Simulation summary

At the PET-OMat-S (machine-learned potential) level, ZrTaSiN (space group R3m) (remark: doubtful: it relaxed to a cell whose proportions differ from the given one's by over 8%) shows an E_f of -0.79 eV atom⁻¹.

According to DFT-PBE, SrCd2Sb2 (space group P-3m1) (remark: without LO-TO splitting) has a highest-frequency Γ mode without LO–TO splitting of 129 cm⁻¹.